{"formula": "NbMo2N3", "sg": "Pmn21", "case": "compare: mixture", "xc": "RPBE", "V0 (RPBE) [Å³/atom]": 10.56, "energy of formation E_f at the RPBE level [eV/atom]": -0.454}
{"formula": "Ca2CuNiN2", "sg": "P42/mnm, #136", "xc": "r2SCAN meta-GGA", "maximum on-site magnetic moment [Bohr magnetons]": 0.64, "μ_0M_s [T]": 0.13, "magnitude of the spin polarization at the Fermi level [%]": 100, "lowest energy among non-FM spin configurations, referenced to FM [meV per magnetic atom]": 14}
{"formula": "LaRhAl4Si2", "sg": "R-3m, #166", "xc": "r2SCAN meta-GGA", "crystallographic density Dx [g cm⁻³]": 4.26, "formation energy ΔEcp relative to the most competing phases [meV per atom]": 70, "cohesive energy (E_coh) [eV/atom]": 4.75, "DOS(EF) [per eV per atom]": 0.28}
{"formula": "IrO3(NO2)2", "sg": "P42/mnm", "xc": "r²SCAN+rVV10", "remark": "the magnetic order is undecided", "magnetic moment [μB/atom]": 0.00}
{"formula": "MgAu", "sg": "I41/amd, #141", "xc": "r2SCAN meta-GGA", "shear modulus [GPa]": 30, "Young's modulus [GPa]": 81}
{"formula": "RbSrFe3O6", "sg": "P21, #4", "xc": "r²SCAN+U", "magnetic moment [μB/atom]": 0.00}
{"formula": "CTeO5", "sg": "P-1, #2", "xc": "r²SCAN+rVV10", "ΔHf [eV/atom]": -1.12}
{"formula": "MgSnO", "sg": "I4/mmm", "xc": "r²SCAN+rVV10", "volume per atom [Å³/atom]": 16.5}